1. Nb2H (C2/m): HSE ΔEf -0.20 eV per atom
2. Cu2AsTe (P-6m2): HSE bulk modulus B 91 GPa